formula; case; method; remark; indium-115 quadrupolar coupling C_Q [MHz]
reduced-density amorphous InGaZnO₄ (ρ = 5.53 g cm⁻³); "In atom (bonded to 4 O; 3.34 Å from the defect) at interstitial H (charge -1; as a hydroxyl; nearest metals Zn at 2.4 Å, Zn at 2.5 Å, Zn at 2.7 Å, In at 3.2 Å and Ga at 3.3 Å)"; HSE06 on r2SCAN geometries; "such values missed their lab check, which had only other elements; a learned potential made the glass; it may ionize in a larger cell; metals trap two of the electrons, and in HSE06 such forms are almost never as stable as charge +1; includes a lasting rearrangement of the glass"; -302